Computed values

cubic ZrCu₄Zn intermetallic (space group #216), Zr(Cu) (q = 0), 24-atom simulation cell by r2SCAN → electronic density of states near the Fermi level (within about 0.4 eV) 0.455 states/eV per atom
monoclinic ZrTiSeTe₃ (space group #6), Al(Ti), on 1 of 4 sublattice sites by HSEsol (remark: doubtful: the average over energy may be far from the value at the Fermi level itself, and can even change the other way) → electronic density of states near the Fermi level (within about 0.4 eV) 0.182 states/eV per atom
monoclinic Sr₄Pt₂Cu₆PbAs₇ (space group #8), intermediate defect pair by HSE06 → electronic density of states near the Fermi level (within about 0.4 eV) 0.290 states/eV per atom
monoclinic Nb₂V₅Mo₅ intermetallic (space group #12), Va(V) (q = 0) (next to 6 Mo, 4 Nb and 4 V), 36-atom simulation cell by HSE12s → electronic density of states near the Fermi level (within about 0.4 eV) 0.774 states/eV per atom